* tetragonal Al3Ni (space group I4/mmm): WC average DOS within approximately ±0.2 eV of the Fermi level 0.497 states/eV per atom, mean Fermi velocity ⟨vF⟩ 6.775 10⁵ m/s
* tetragonal NiPtMn6N2 (space group P4/mmm): DFT (LDA) average DOS within approximately ±0.2 eV of the Fermi level 1.157 states/eV per atom
* PtNiSi (space group F-43m), +3% biaxial strain in the (110) plane, other dimensions held: DFT-PBEsol average DOS within approximately ±0.2 eV of the Fermi level 0.537 states/eV per atom, mean Fermi velocity ⟨vF⟩ 5.444 10⁵ m/s, ⟨σ∥⟩ (tension positive) 11.42 GPa
* rhombohedral Hg2PF (space group R3m): optB88-vdW average DOS within approximately ±0.2 eV of the Fermi level 0.217 states/eV per atom, mean Fermi velocity ⟨vF⟩ 5.319 10⁵ m/s
* rhombohedral WLa2Te6 (space group R-3), at 1.5 GPa: DFT-r2SCAN average DOS within approximately ±0.2 eV of the Fermi level 0.596 states/eV per atom
* trigonal Hg3STe2 (space group P-3m1), constrained to the Cd3STe2 lattice: r2SCAN+D3(BJ) average DOS within approximately ±0.2 eV of the Fermi level 0.435 states/eV per atom
* monoclinic Al2NiPt (space group P2_1): DFT-PBE (remark: doubtful) average DOS within approximately ±0.2 eV of the Fermi level 0.225 states/eV per atom
* monoclinic Ti3WSi3Ge (space group Pm), under biaxial strain of +1.2% in the (001) plane: DFT-PBE average DOS within approximately ±0.2 eV of the Fermi level 0.577 states/eV per atom, elastic strain energy 2.755 meV per atom, ⟨σ∥⟩ (tension positive) 2.236 GPa
* rhombohedral MnScO3 (space group R-3c): RPBE average DOS within approximately ±0.2 eV of the Fermi level 0.115 states/eV per atom, spin polarisation near the Fermi level 99.97 %, maximum local spin moment 3.676 μ_B; vs experiment: MnScO3 (hexagonal, P63cm): ordered moment 4 μB (for Mn, 4.2 K, approximate)
* orthorhombic NbTiSi2 (space group Immm), uniaxial [010] strain of -3.6%: DFT-PBE average DOS within approximately ±0.2 eV of the Fermi level 0.551 states/eV per atom, mean Fermi velocity ⟨vF⟩ 5.149 10⁵ m/s
* CdPtAgGa (space group F-43m): DFT-PBEsol average DOS within approximately ±0.2 eV of the Fermi level 0.334 states/eV per atom, mean Fermi velocity ⟨vF⟩ 10.05 10⁵ m/s
* Ge: PBE+D3(BJ) (remark: doubtful) average DOS within approximately ±0.2 eV of the Fermi level 0.020 states/eV per atom
* Ga2NP (space group P-6m2), on the lattice of Al2NP: PBE+D3(BJ) (remark: doubtful) average DOS within approximately ±0.2 eV of the Fermi level 0.053 states/eV per atom
* trigonal AuAgB2C2 (space group P-3m1): rev-vdW-DF2 average DOS within approximately ±0.2 eV of the Fermi level 0.235 states/eV per atom
* D022 Al3Nb, at 1.5 GPa: DFT-r2SCAN average DOS within approximately ±0.2 eV of the Fermi level 0.113 states/eV per atom
* trigonal ordered W0.5Mo0.5N (space group P-3m1), under biaxial strain of +2.4% in the (0001) plane: DFT-PBE average DOS within approximately ±0.2 eV of the Fermi level 0.456 states/eV per atom, mean Fermi velocity ⟨vF⟩ 6.911 10⁵ m/s, elastic strain energy 22.30 meV per atom, ⟨σ∥⟩ (tension positive) 14.47 GPa